## a-ZrO1.71N0.19–GaAs interface
r2SCAN with hybrid band edges results
remark: a learned potential made the glass; this method failed its lab check
electron barrier: 1.154 eV
hole barrier: 2.352 eV

## LaZn5 (10-10) [P6/mmm] on a CaSe (100) [Fm-3m] substrate
r2SCAN+rVV10 results
remark: this method failed a lab check: work of separation
work of separation: 0.92 J/m²

## YH2 contact to F-terminated diamond (111)
r²SCAN results
interface energy: -4.87 J/m²

## Sr3BiN (110) [Pm-3m] on an AlSb (110) [F-43m] substrate
r2SCAN+rVV10 results
work of separation: 0.60 J/m²
shortest distance across: 2.88 Å
interface dipole: -2.36 eV

## Nb2O5 (100) [C2/c] on an Ir (111) [Fm-3m] substrate
r2SCAN+rVV10 results
remark: an idealized interface; this method failed its lab check
inverse interface capacitance with frozen ions: -1.1 m²/F
added equivalent oxide thickness with frozen ions: -0.4 Å

## MoSi2 (110) [I4/mmm] on a BaMg2As2 (0001) [P-3m1] substrate
r2SCAN+rVV10 results
remark: this method failed a lab check: work of separation
work of separation: 1.51 J/m²

## Ru(0001) on BN(0001) (layered boron nitride structure)
r2SCAN+rVV10 results
spacing: 2.12 Å

## P21/m ZrTe3(001) on R-3m B(11-20)
r2SCAN+rVV10 with HSE06 band edges results
remark: this method failed a lab check: a barrier's change between two metals on one substrate
electron barrier: 2.12 eV
hole barrier: -0.06 eV